DFT results

Q: What does r2SCAN give for fluorite-type scandium(II) hydride?
A: The bulk modulus is 101 GPa.
In the lab, it shows a bulk modulus of 114 GPa.

Q: What does PBEsol give for antifluorite Rb2S [Fm-3m] (at 2 GPa)?
A: The bulk modulus is 26 GPa.